Simulation summary

We ran HSE on a complex of oxygen replacing nitrogen and manganese replacing gallium in wurtzite GaN (space group P6_3mc, no. 186) (charge 0, spin 5/2, about Cs symmetry, nucleus: Ga with 4 N at 1.91 to 1.96 Å, 3.16 Å from the atom with the most spin, mean of 2 alike) (remark: the isotropic part lacks core polarization) and found that its gallium-69 hyperfine parameter along the principal axis of weakest coupling is 6.41 MHz, its gallium-69 hyperfine parameter along the principal axis of second-strongest coupling is 7.07 MHz and its ⁶⁹Ga A-tensor eigenvalue of largest magnitude is 8.61 MHz.